First-principles data

r2SCAN+rVV10, against HSE06's band edges gives hydrogen at an interstitial site in K$_{3}$SbO (space group P-1) a donor ionization energy of 0.82 eV, an acceptor level above the VBM of 0.69 eV, a deepest defect transition level, from the nearer of the VBM and CBM of 0.69 eV and a defect formation energy of interstitial hydrogen in the +1 charge state for E$_{F}$ at the top of the valence band of 0.38 eV.
r2SCAN, against HSE06's band edges predicts that ruthenium at an interstitial site in SrNdAlGeO$_{6}$ (space group P4/n) (remark: 4f levels left out) has a donor ionization energy of 2.38 eV and a deepest defect transition level, from the nearer of the VBM and CBM of 2.38 eV.
r2SCAN+rVV10, against HSE06's band edges gives hydrogen at an interstitial site in TeSe$_{5}$ (space group C2) a donor ionization energy of 0.67 eV, an acceptor level above the VBM of 0.72 eV, a deepest defect transition level, from the nearer of the VBM and CBM of 0.67 eV and a defect formation energy of interstitial hydrogen in the +1 charge state for E$_{F}$ at the top of the valence band of 0.91 eV.
r2SCAN, against HSE06's band edges predicts that interstitial H in P3O6N (space group P-62c) has a donor ionization energy of 2.51 eV, an acceptor level above the VBM of 3.67 eV, a deepest defect transition level, from the nearer of the VBM and CBM of 2.51 eV and an E$_{f}$(H_i⁺) at the VBM referenced to H$_{2}$(g) of -2.19 eV.
r2SCAN, against HSE06's band edges predicts that hydrogen at an interstitial site in Rh$_{2}$Ge$_{3}$Te$_{3}$ (space group R-3) has a donor ionization energy of 0.51 eV, an acceptor level above the VBM of 0.21 eV, a deepest defect transition level, from the nearer of the VBM and CBM of 0.21 eV and an E$_{f}$(H_i⁺) at the VBM referenced to H$_{2}$(g) of 1.07 eV.
r2SCAN+rVV10, against HSE06's band edges gives interstitial H in HgBe4Te5 (space group P-4m2) a donor ionization energy of 1.29 eV, an acceptor level above the VBM of 0.31 eV, a deepest defect transition level, from the nearer of the VBM and CBM of 0.31 eV and a defect formation energy of interstitial hydrogen in the +1 charge state for E$_{F}$ at the top of the valence band of 1.27 eV.
r2SCAN, against HSE06's band edges predicts that hydrogen at an interstitial site in Li$_{2}$Ga$_{2}$TiGeO$_{8}$ (space group P2$_{1}$2$_{1}$2$_{1}$) has a donor ionization energy of 1.31 eV, a deepest defect transition level, from the nearer of the VBM and CBM of 1.31 eV and an E$_{f}$(H_i⁺) at the VBM referenced to H$_{2}$(g) of -2.29 eV.
r2SCAN, against HSE06's band edges gives hydrogen at an interstitial site in ordered Hf$_{0.5}$Ti$_{0.5}$O$_{2}$ (space group Pca2$_{1}$) a donor ionization energy of 0.70 eV, a deepest defect transition level, from the nearer of the VBM and CBM of 0.70 eV, an acceptor level above the VBM of 4.23 eV and an E$_{f}$(H_i⁺) at the VBM referenced to H$_{2}$(g) of -2.14 eV.
r2SCAN+rVV10, against HSE06's band edges predicts that hydrogen at an interstitial site in Ge$_{2}$TeI$_{2}$ (space group R-3m) has a donor ionization energy of 1.23 eV, an acceptor level above the VBM of 0.41 eV, a deepest defect transition level, from the nearer of the VBM and CBM of 0.41 eV and a defect formation energy of interstitial hydrogen in the +1 charge state for E$_{F}$ at the top of the valence band of 1.22 eV.
r2SCAN, against HSE06's band edges predicts that hydrogen at an interstitial site in Ag$_{2}$S (space group Cmcm) (remark: relaxed again to a c axis 8% shorter than its try's) has a donor ionization energy of 0.62 eV, an acceptor level above the VBM of 1.47 eV, a deepest defect transition level, from the nearer of the VBM and CBM of 0.62 eV and a defect formation energy of interstitial hydrogen in the +1 charge state for E$_{F}$ at the top of the valence band of 0.39 eV.
r2SCAN, against HSE06's band edges predicts that hydrogen at an interstitial site in WPN (space group P6$_{3}$mc) has a donor ionization energy of 0.13 eV, an acceptor level above the VBM of 1.39 eV, a deepest defect transition level, from the nearer of the VBM and CBM of 0.13 eV and a defect formation energy of interstitial hydrogen in the +1 charge state for E$_{F}$ at the top of the valence band of 1.49 eV.
r2SCAN, against HSE06's band edges predicts that substitutional phosphorus on the sulfur site in AuScS$_{2}$ (space group R-3m) has a donor ionization energy of 1.81 eV, an acceptor level above the VBM of 0.67 eV, a deepest defect transition level, from the nearer of the VBM and CBM of 0.67 eV, a peak position of the acceptor luminescence band of 1.15 eV and a classical capture barrier height in the configuration coordinate diagram of 0.96 eV.
r2SCAN+rVV10, against HSE06's band edges gives hydrogen at an interstitial site in Bi$_{2}$Sn$_{2}$S$_{5}$ (space group Pnma) a donor ionization energy of 0.33 eV, an acceptor level above the VBM of 0.97 eV, a deepest defect transition level, from the nearer of the VBM and CBM of 0.33 eV and an E$_{f}$(H_i⁺) at the VBM referenced to H$_{2}$(g) of 0.22 eV.
r2SCAN, against HSE06's band edges gives interstitial H in LiCuZnTe2 (space group P-4m2) a donor ionization energy of 1.07 eV, an acceptor level above the VBM of 0.67 eV, a deepest defect transition level, from the nearer of the VBM and CBM of 0.67 eV and a defect formation energy of interstitial hydrogen in the +1 charge state for E$_{F}$ at the top of the valence band of 1.26 eV.
r2SCAN+rVV10, against HSE06's band edges predicts that interstitial H in CuAlP2Se6 (space group R3) has a donor ionization energy of 1.11 eV, an acceptor level above the VBM of 1.26 eV, a deepest defect transition level, from the nearer of the VBM and CBM of 1.11 eV and an E$_{f}$(H_i⁺) at the VBM referenced to H$_{2}$(g) of 0.29 eV.
r2SCAN, against HSE06's band edges gives interstitial H in K2Nb2MoO6 (space group Amm2) a donor ionization energy of 1.17 eV, an acceptor level above the VBM of 0.65 eV, a deepest defect transition level, from the nearer of the VBM and CBM of 0.65 eV and a defect formation energy of interstitial hydrogen in the +1 charge state for E$_{F}$ at the top of the valence band of 1.92 eV.
r2SCAN+rVV10, against HSE06's band edges predicts that hydrogen at an interstitial site in Li$_{3}$InO$_{3}$ (space group R-3) has a donor ionization energy of 0.18 eV, an acceptor level above the VBM of 4.65 eV, a deepest defect transition level, from the nearer of the VBM and CBM of 0.18 eV and an E$_{f}$(H_i⁺) at the VBM referenced to H$_{2}$(g) of -2.62 eV.
r2SCAN+rVV10, against HSE06's band edges gives substitutional tellurium on the iodine site in Cs$_{2}$AgI$_{3}$ (space group Pnma) a donor ionization energy of 3.23 eV, an acceptor level above the VBM of 1.69 eV, a deepest defect transition level, from the nearer of the VBM and CBM of 1.69 eV, a peak position of the acceptor luminescence band of 1.73 eV and a classical capture barrier height in the configuration coordinate diagram of 1.86 eV.
a hydrogen-like model (on r2SCAN's band mass) gives hydrogen at an interstitial site in ZnIr$_{2}$S$_{4}$ (space group C2/m) (remark: a hydrogen-like estimate) a donor ionization energy of 0.01 eV and a deepest defect transition level, from the nearer of the VBM and CBM of 0.01 eV.
r2SCAN, against HSE06's band edges gives interstitial F in Ca2Al6O11 (space group P42/mnm) a donor ionization energy of 4.14 eV, an acceptor level above the VBM of 2.47 eV and a deepest defect transition level, from the nearer of the VBM and CBM of 2.47 eV.
r2SCAN, against HSE06's band edges gives substitutional zinc on the indium site in ordered In$_{1.5}$Al$_{0.5}$S$_{3}$ (space group I4$_{1}$/amd) a donor ionization energy of 1.42 eV.
r2SCAN+rVV10, against HSE06's band edges gives substitutional aluminum on the silicon site in Mg$_{2}$SnSiP$_{4}$ (space group Pc) a donor ionization energy of 2.26 eV, an aluminum acceptor ionization energy of 0.25 eV and a deepest defect transition level, from the nearer of the VBM and CBM of 0.25 eV.
r2SCAN, against HSE06's band edges gives substitutional fluorine on the nitrogen site in ordered Sc$_{0.25}$Al$_{0.75}$N (space group Pm-3m) a donor ionization energy of 0.42 eV and an energy depth of the deepest F-related level of 0.42 eV.
r2SCAN, against HSE06's band edges gives hydrogen at an interstitial site in ordered BeTe$_{0.5}$Se$_{0.5}$ (space group R3m) a donor ionization energy of 1.98 eV, an acceptor level above the VBM of 0.54 eV, a deepest defect transition level, from the nearer of the VBM and CBM of 0.54 eV and a defect formation energy of interstitial hydrogen in the +1 charge state for E$_{F}$ at the top of the valence band of 1.69 eV.
r2SCAN+rVV10, against HSE06's band edges predicts that substitutional antimony on the tellurium site in LiMg$_{2}$AlTe$_{4}$ (space group I-42m) has a donor ionization energy of 2.61 eV, a depth of the impurity acceptor level above the top of the valence band of 1.37 eV and a deepest defect transition level, from the nearer of the VBM and CBM of 1.37 eV.
r2SCAN+rVV10, against HSE06's band edges predicts that hydrogen at an interstitial site in Th$_{2}$O$_{2}$TeS (space group P4/nmm) has a donor ionization energy of 0.08 eV, an acceptor level above the VBM of 0.83 eV, a deepest defect transition level, from the nearer of the VBM and CBM of 0.08 eV and a defect formation energy of interstitial hydrogen in the +1 charge state for E$_{F}$ at the top of the valence band of 0.97 eV.
r2SCAN+rVV10, against HSE06's band edges gives substitutional phosphorus on the sulfur site in GeS$_{2}$ (space group I-43m) a donor ionization energy of 2.19 eV, an acceptor level above the VBM of 2.10 eV, a deepest defect transition level, from the nearer of the VBM and CBM of 1.62 eV, a peak position of the acceptor luminescence band of 1.70 eV and a classical capture barrier height in the configuration coordinate diagram of 1.81 eV.
r2SCAN, against HSE06's band edges predicts that As on Se's site in LuAgSe2 (space group Pnma) has a donor ionization energy of 2.31 eV, an acceptor level above the VBM of 0.70 eV, a deepest defect transition level, from the nearer of the VBM and CBM of 0.70 eV, a peak emission energy E$_{em}$ of the defect of 1.59 eV and a classical capture barrier height in the configuration coordinate diagram of 2.02 eV.
r2SCAN+rVV10, against HSE06's band edges gives hydrogen at an interstitial site in ordered ZnTe$_{0.25}$Se$_{0.75}$ (space group P3m1) a donor ionization energy of 0.85 eV, an acceptor level above the VBM of 0.69 eV, a deepest defect transition level, from the nearer of the VBM and CBM of 0.69 eV and a defect formation energy of interstitial hydrogen in the +1 charge state for E$_{F}$ at the top of the valence band of 1.61 eV.
r2SCAN+rVV10, against HSE06's band edges predicts that hydrogen at an interstitial site in Mg$_{3}$AsP (space group P3m1) has a donor ionization energy of 0.82 eV, an acceptor level above the VBM of 0.87 eV, a deepest defect transition level, from the nearer of the VBM and CBM of 0.82 eV and a defect formation energy of interstitial hydrogen in the +1 charge state for E$_{F}$ at the top of the valence band of 0.88 eV.
r2SCAN, against HSE06's band edges predicts that hydrogen at an interstitial site in Y$_{2}$SiPoO$_{4}$ (space group Pbcm) has a donor ionization energy of 1.55 eV, an acceptor level above the VBM of 0.82 eV, a deepest defect transition level, from the nearer of the VBM and CBM of 0.82 eV and a defect formation energy of interstitial hydrogen in the +1 charge state for E$_{F}$ at the top of the valence band of 1.25 eV.
r2SCAN, against HSE06's band edges gives hydrogen at an interstitial site in Tl$_{2}$Pd$_{3}$S$_{4}$ (space group Fmmm) a donor ionization energy of 0.08 eV, a deepest defect transition level, from the nearer of the VBM and CBM of 0.08 eV and an E$_{f}$(H_i⁺) at the VBM referenced to H$_{2}$(g) of 0.27 eV.